First-principles data

A defect pair of substitutional B on the C site and a Si-on-C antisite defect in 4H-SiC (P63mc) (4H polytype, charge 0, spin 1/2, on the quasi-cubic site of C and the quasi-cubic site of C, about C1 symmetry, nucleus: B with 4 Si at 1.92 to 1.98 Å, part of the defect and with the most spin) was studied in HSE06, where its quadrupole coupling eQVzz/h of ¹¹B equals 1.43 MHz, its field-gradient asymmetry η equals 0.40, its net spin on the atom (in its Voronoi cell) equals 0.230 electrons, its net s spin on the atom (in its PAW sphere) equals 0.010 electrons and its net p spin on the atom (in its PAW sphere) equals 0.133 electrons.
Within HSE06 ΔSCF on r2SCAN geometries, an O atom (neighbours In at 2.05 Å (which has 4 O), In at 2.14 Å (4 O), In at 2.24 Å (6 O), In at 2.51 Å (6 O); 1.92 Å from the defect) at an O vacancy with one H 3.8 Å away (charge -1; as H on metal; the missing O was bonded to 3 In; the metals nearest to the vacant site are In at 1.8 Å, In at 1.9 Å, In at 2.2 Å, In at 3.5 Å and In at 3.5 Å) in amorphous In2O3 (a-In2O3) (remark: not checked against measurements; a learned potential made the glass; it may ionize in a larger cell; metals trap two of the electrons, and in HSE06 such forms are almost never as stable as charge +1; without the cell's charged background, about 0.2 eV higher per unit of positive charge) is found to have a core-level O 1s binding-energy shift (relative to its element's mean in the defect-free film) of -0.34 eV.
a Si dangling bond (backed by three O) with Al in place of the Si near the interface of SiO2 on Si(110) (distance from interface 2 into the amorphous SiO2: 4.3 Å) was studied in HSE06 (remark: one site in one model), where its net spin moment (charge state 0) equals 0.00 μB, its length of the Al atom's shortest bond, to O (charge state 0) equals 1.655 Å and its intrinsic atomic orbital (IAO) charge of the Al atom (charge state 0) equals 1.51 e.
Within r2SCAN+rVV10, CoCp(CO)2 adsorbed on bare InP(110) (coverage 0.68 per nm², intact) is found to have a net Bader charge on the adsorbate of 0.14 e and a vacuum level shift on adsorption of -0.98 eV.
the reaction Mo(CH2CHCH2)Cp(CO)2* → MoCp(CO)2* + CH2CHCH2* on Mo(111) was studied in rev-vdW-DF2 (remark: this method missed its lab check; the barrier may be far too high, as the path may not begin at the reactant's lowest pose), where its activation barrier from the adsorbed reactant equals 1.31 eV.
Within r²SCAN, Ta_Co at the Si-terminated CoSi2(111)/β-Si3N4(0001) coincidence interface (one solute per 0.49 nm² of interface, lattice-matched at 4:1 surface cells with a 0° twist, mismatch strain of -1.2% and -1.2% taken up by Si3N4) (remark: not checked against measurements; an idealized interface, with no sites tried inside the Si3N4; depends on the coverage, as the cell is narrow; the fracture surfaces are metastable) is found to have a free-surface segregation energy from its most stable form, off the lattice sites beside an empty Co site, in bulk CoSi2 (negative if bound) (solute on the CoSi2 fracture surface) of -1.16 eV.
Within optB86b-vdW, an antiparallel bilayer of GaSe-type AlTe midway between AbbA BaaB and AbbA CbbC stacking (sites labeled bottom to top, uppercase for anions and lowercase for cations) (remark: not checked against measurements; sensitive to the choice of valence shells) is found to have an energy relative to AbbA BaaB stacking of 17.72 meV per unit cell and an interlayer spacing between the facing atomic planes of 3.618 Å.
A surface As atom (bonded to Ga and 2 In, and to Si of the adsorbate; 0.4 Å below the adsorbate-free surface's top heavy atom) beside reacted SiH2I2 (split into H2ISi (on As) and I (on In)) on bare (110) face of In0.5Ga0.5As (0.69 nm⁻² coverage) was studied in HSE06 ΔSCF on r2SCAN+rVV10 geometries (remark: its lab check passed, but had no case like this; the alloy is an ordered stand-in; other products may be lower), where its core-level As 3d5/2 binding-energy shift (relative to the substrate's own line) equals 0.55 eV.